1. InGaZnO4 (P2/m, No. 10), Mg_Zn-Li_Zn, Ga and Zn ordered in rows, charge -1, atom: O with 2 Ga at 1.87 Å, 1 Li at 2.03 Å and 1 Mg at 2.15 Å, 2.0 Å from the defect: r²SCAN ΔSCF (remark: such values missed their lab check) core-level O 1s binding-energy shift (relative to the same site in the perfect crystal) -0.62 eV, core-level O 1s binding-energy shift (relative to the mean over O's sites in the perfect crystal) -0.36 eV, initial-state part of the O 1s shift (relative to the same site in the perfect crystal) -0.85 eV, final-state (screening) part of the O 1s shift (relative to the same site in the perfect crystal) 0.23 eV
2. amorphous Al2O3 with 7.2 OH/nm², reaction O-H* + HfCl4 → O-HfCl3* + HCl at a full inhibitor layer of (dimethylamino)trimethylsilane (bound by SiMe3(NMe2) + H* → SiC3H9* + C2H7N; 2.7 per nm²), less one molecule per cell,, 1.11 nm² supercell, gas pressure 10 Pa: transition-state theory on optB88-vdW//r²SCAN+rVV10 (remark: not checked against measurements; one patch of a glass that a learned potential made; the slab has a lower form; with estimated vibrations) log10 of the net rate per site in s⁻¹, ignoring competing reactions (150 °C) 2.6, log10 of the net rate per site in s⁻¹, ignoring competing reactions (250 °C) 4.0, log10 of the net rate per site in s⁻¹, ignoring competing reactions (350 °C) 4.1